{"compound": "CuInSnTe4", "space_group": "Imma", "method": "MACE-MPA-0 (machine-learned potential)", "frequency of the lowest Γ-point optical mode (negative values denote imaginary frequencies) [1/cm]": 14.37}
{"compound": "Ba2Cu2Cd2Te5", "space_group": "C2/m, #12", "method": "SevenNet-0 (machine-learned potential)", "frequency of the lowest Γ-point optical mode (negative values denote imaginary frequencies) [1/cm]": 34.49}